Computed values

Compound	Space group	Case	Theory	Remark	Result
gaseous IrCl3⁺	-	doublet, cation of: iridium trichloride	ωB97X-D3(BJ)	a ground state's spin is unsure	net atomic charge of iridium in the Hirshfeld scheme 0.46 e; lowest Cl Hirshfeld atomic charge 0.15 e; maximum Hirshfeld partial charge among the Cl atoms 0.20 e; integrated spin density on the Ir atom (Hirshfeld partitioning) 0.70; least positive Hirshfeld spin population of any chlorine atom -0.02; maximum Hirshfeld N_α − N_β on one Cl atom 0.16
hydroxylated α-cristobalite SiO2(101) (single silanols, 4.9 OH/nm²)	-	C atom (in C13H17HfO; bonded to 3 H and O) of the adsorbed product of the step O-H* + Hf(MeCp)2Me(OMe) → O-Hf(MeCp)2(OMe)* + CH4, coverage 0.61 per nm²	HSE06 ΔSCF on r²SCAN+rVV10 geometries	its lab check passed, but had no case like this; the product may have lower forms	C 1s BE (vs. E_vac of the adsorbate-free surface, one-point calibration to experiment) 292.01 eV
clean (100) surface of copper	-	reaction SiMe3(NMe2) → SiMe3* + NMe2* (SiMe3(NMe2) = (dimethylamino)trimethylsilane), 1.01 nm² cell, gas at 10 Pa	transition-state theory on optB88-vdW//r²SCAN+rVV10	r2SCAN+rVV10 missed its lab check on sticking probabilities; a lower path may exist; with estimated vibrations	base-10 logarithm of the unimolecular rate constant from the adsorbed state in s⁻¹ at 250 °C -4.4
bimolecular surface reaction of AlH3 and RhCl3 adsorbates to AlH3Cl and RhCl2 adsorbates on the (111) face of rhodium	-	-	RPBE//rev-vdW-DF2	this method puts whole depositions too far uphill	energy change of the surface reaction, each species adsorbed on its own -1.19 eV
wurtzite AlN	P63mc	S migration by the interstitial mechanism, path: the lowest for long-range travel within one plane, charge -2	hybrid DFT (HSE06)	depends on the cell's size; not checked against measurements	migration energy barrier 1.19 eV
amorphous InGaZnO4 generated with a cooling rate of 3 K/ps	-	In atom (bonded to 5 O at 2.02 to 2.21 Å), defect-free, quenched sample 4	r²SCAN with semicore states	such values missed their lab check, which had only other elements; a learned potential made the glass	¹¹⁵In C_Q -283 MHz
HfO2:Ce (Pca2₁, Ce on 25% of cation sites)	-	stress-free, one quasi-random Hf24Ce8O64 cell	DFT (LDA)	-	mean static dielectric constant at fixed strain 27.4; ε_11^S (static, a = long axis) 23.3; static relative permittivity ε_r along the b axis at constant strain 27.9; ε_cc(0) at fixed strain, c being the polar axis 31.2
amorphous Al2O3 with 7.2 OH per nm²	-	reaction [C5H7O2]* + Mo(MeCp)(CO)2(NO) → [C5H7O2]Mo(MeCp)(CO)(NO)* + CO (Mo(MeCp)(CO)2(NO) = dicarbonyl(methylcyclopentadienyl)(nitrosyl)molybdenum) at a full inhibitor layer of acetylacetone (enol) (bound by Hacac + OH* → C5H7O2* + H2O; 3.6 per nm²), less one molecule per cell,, 1.11 nm² cell, gas at 10 Pa	transition-state theory on r²SCAN+rVV10	not checked against measurements; an unconfirmed saddle; one patch of a glass that a learned potential made; the slab has a lower form; with estimated vibrations	log10 of the net turnover frequency in s⁻¹ at 150 °C, neglecting competing reactions -25.4; log10 of the net turnover frequency in s⁻¹ at 250 °C, neglecting competing reactions -21.1; log10 of the net turnover frequency in s⁻¹ at 350 °C, neglecting competing reactions -18.1
Ge_Ni in NiSi(111) (Ni/Si-terminated, site depth 1.7 Å)	-	axes b < a < c	RPBE on rescaled rev-vdW-DF2 geometries	the same calculation in rev-vdW-DF2 missed its lab check on pure metals; metastable, as the impurity lies over 1 eV lower away from the site	incorporation energy of Ge in place of Ni with respect to crystalline Ge and ferromagnetic crystalline Ni 2.33 eV; E_seg (vs. equivalent site 4.0 Å deep, negative when this site is preferred) -0.54 eV
H-transfer step from adsorbed CH4 to the Ru(10-11) surface, CH4* → CH3* + H*	-	-	r²SCAN+rVV10//rev-vdW-DF2	the same calculation in rev-vdW-DF2 missed its lab check	intrinsic activation energy of the surface step, from the adsorbed reactant 0.58 eV; energy of the activated complex relative to the reactant in the gas phase 0.31 eV
complex of Nb_W and a nearby H adatom in unsupported monolayer 2H-WS2	-	-	hybrid DFT (HSE06)	a charge is only barely stable	preferred charge state when the Fermi level lies at the middle of the band gap 0.00 e; upper limit of the stable charge-state range 0.00 e; smallest stable q (signed) -1 e
entrance-channel complex of the gas-phase TaCl5 + H2O2 → Ta(OOH)Cl4 + HCl protolysis	-	singlet	ωB97X-D3(BJ)	-	entropy difference ΔS vs. free reactants (298 K, 1 bar) -151.9 J/(mol K); Hirshfeld group charge Q of the atoms originating from the first reactant -0.16 e